Simulation summary

r2SCAN run on wurtzite gallium nitride (space group P63mc), pair made of fluorine on the nitrogen site and scandium on the gallium site (FN–ScGa), charge +2, Cs symmetry, local vibrational mode: the only one, mainly a stretch of Sc-F, in a phonon gap finished: mode kinetic energy fraction on the defect F = 0.59, kinetic energy fraction of the mode localized on a Sc neighbor at 2.09 Å from the defect F = 0.33, polar angle θ of the displacement relative to c (defect F) = 73 degrees